First-principles data

compound	space group	case	theory	result
Sn2SeTe	Amm2	-3% biaxial strain in the (001) plane	PBE+rVV10L	strain energy per atom 21.17 meV/atom; mean biaxial stress (tension positive) -3.967 GPa
monoclinic Sn2In3Pt3	Pm, No. 6	-	PET-OMat-S (machine-learned potential)	ΔE_f -0.34 eV/atom
tetragonal Tl3CdNa4	P-4m2, No. 115	biaxially strained by -1% in the (100) plane	DFT-PBEsol	calculated E_gap 0.00 eV
tetragonal ordered Sc0.75In0.25N	I4/mmm, No. 139	-	DFT-PBEsol	average volume per atom 11.5 Å³ per atom